Simulation summary

DFT (r2SCAN) predicts that ordered Hf2Ga0.5Al0.5C (P-6m2, #187) has a plasma energy in r2SCAN of 4.24 eV, a resistivity at 300 K of a square wire 8 nm wide in r2SCAN of 23.5 μΩ cm, a phonon-limited resistivity at 77 K by Ziman's formula in r2SCAN of 2.87 μΩ cm, a rise of the phonon-limited resistivity with temperature at 300 K in r2SCAN of 0.38 % per K, a Drude lifetime of the electrons at 300 K in r2SCAN of 14.9 fs and a ratio of the highest to the lowest resistivity by direction in r2SCAN of 4.87.

a calculation of effective masses (r2SCAN on HSE06's structure, without spin-orbit coupling) predicts that LiSnCN3 (P3m1, #156) has a mean hole mass of 4.15 mₑ, a density-of-states mass of the electrons of 0.37 mₑ, an electron mass in the lightest direction of 0.20 mₑ, an electron mass in the heaviest direction of 1.53 mₑ, an electrons' distance to the next band at their edge of 5.00 eV and a density-of-states mass of the holes of 7.96 mₑ.

DFT (r2SCAN) gives ThBi2O4Te (P4/mmm, #123) a density of 9.55 g/cm³, an energy above competing phases of 28 meV/atom and a cohesive energy of 5.16 eV/atom.

DFT (r2SCAN) gives InRhLi2 (F-43m, #216) a share of sunlight that a flat surface absorbs of 29 %, a plasmonic quality −ε1/ε2 at 633 nm of 0.91, a reflectance at 633 nm of 68 %, a transmittance of daylight through a film 10 nm thick of 36 %, a contrast of the reflectance between polarisations at 633 nm of 0 points and a ratio of the second-greatest to the greatest of the three principal plasma energies of 1.